Calculated properties

Compound & Case & Method & Remark & Closest nonbonded contact between adsorbate N and surface Cl [Å] & Largest F-N bond length change, adsorbed minus free molecule [Å] \\
\hline
NF3 adsorbed on Cl-terminated Si(100)-(2×1) with one Cl per dimer atom & coverage 0.85 × 10¹⁴ cm⁻², molecular state & r2SCAN+rVV10 & at best metastable, as a reacted form is lower in r2SCAN+rVV10 & 3.40 & 0.002 \\